First-principles data

Pd3Pt2Au3 [Immm] was studied in DFT-r2SCAN, where its principal component of the electric field gradient at the platinum site equals -5.31 ×10²¹ V/m² and its quadrupole asymmetry parameter for platinum equals 0.36.
Mg2Pd5Pt [No. 55] was studied in DFT-r2SCAN, where its principal component of the electric field gradient at the platinum site equals -8.23 ×10²¹ V/m² and its quadrupole asymmetry parameter for platinum equals 0.16.
Co2Rh2IrPt2 [C2/m] was studied in DFT-r2SCAN, where its principal component of the electric field gradient at the iridium site equals 4.60 ×10²¹ V/m², its quadrupole asymmetry parameter for iridium equals 0.05, its modulus of the iridium nuclear quadrupole coupling e²Qq/h equals 90.8 MHz, its position of the highest-frequency peak in the iridium NQR spectrum equals 45.4 MHz, its principal component of the electric field gradient at the platinum site equals 3.35 ×10²¹ V/m² and its quadrupole asymmetry parameter for platinum equals 0.45.
Within DFT-r2SCAN, HgCdO2 [No. 12] is found to have a principal component of the electric field gradient at the mercury site of -76.3 ×10²¹ V/m², a quadrupole asymmetry parameter for mercury of 0.02, a modulus of the mercury nuclear quadrupole coupling e²Qq/h of 714 MHz and a position of the highest-frequency peak in the mercury NQR spectrum of 357 MHz.
AuGaTe2 [No. 1] was studied in r²SCAN+rVV10, where its principal component of the electric field gradient at the gold site equals 38.8 ×10²¹ V/m², its quadrupole asymmetry parameter for gold equals 0.11, its modulus of the gold nuclear quadrupole coupling e²Qq/h equals 513 MHz and its position of the highest-frequency peak in the gold NQR spectrum equals 257 MHz.
AcHgIO6 [No. 149] was studied in DFT-r2SCAN, where its principal component of the electric field gradient at the mercury site equals 18.7 ×10²¹ V/m², its quadrupole asymmetry parameter for mercury equals 0.00, its modulus of the mercury nuclear quadrupole coupling e²Qq/h equals 175 MHz and its position of the highest-frequency peak in the mercury NQR spectrum equals 87.5 MHz.
NiPtAu2Sn6 [No. 14] was studied in DFT-r2SCAN, where its principal component of the electric field gradient at the gold site equals 16.4 ×10²¹ V/m², its quadrupole asymmetry parameter for gold equals 0.74, its modulus of the gold nuclear quadrupole coupling e²Qq/h equals 217 MHz and its position of the highest-frequency peak in the gold NQR spectrum equals 118 MHz.
Sr4SnBiO [Cmcm] was studied in r²SCAN+rVV10, where its principal component of the electric field gradient at the oxygen site equals 3.76 ×10²¹ V/m², its quadrupole asymmetry parameter for oxygen equals 0.00, its modulus of the oxygen nuclear quadrupole coupling e²Qq/h equals 2.32 MHz and its position of the highest-frequency peak in the oxygen NQR spectrum equals 0.697 MHz.
TaFeRhPt [No. 47] was studied in DFT-r2SCAN, where its principal component of the electric field gradient at the platinum site equals 5.90 ×10²¹ V/m² and its quadrupole asymmetry parameter for platinum equals 0.19.
Ca2PdPt3 [No. 166] was studied in DFT-r2SCAN, where its principal component of the electric field gradient at the platinum site equals -26.0 ×10²¹ V/m² and its quadrupole asymmetry parameter for platinum equals 0.04.
Within DFT-r2SCAN, Ni3PtGa2 [No. 65] is found to have a principal component of the electric field gradient at the platinum site of -9.90 ×10²¹ V/m² and a quadrupole asymmetry parameter for platinum of 0.06.
Within DFT-r2SCAN, SrPt4In [No. 216] is found to have a principal component of the electric field gradient at the platinum site of -26.3 ×10²¹ V/m² and a quadrupole asymmetry parameter for platinum of 0.00.